First-principles data

r2SCAN+rVV10 on rescaled r2SCAN geometries run on ruthenium aluminide (Pm3̄m), O interstitial, in 1 bar H₂O + 1 bar H₂, provided no compound precipitates (remark: not checked against measurements) finished: common logarithm of the equilibrium O-to-host atom ratio in solid solution at 100 °C = -18.5, common logarithm of the equilibrium O-to-host atom ratio in solid solution at 400 °C = -11.1, common logarithm of the equilibrium O-to-host atom ratio in solid solution at 800 °C = -7.6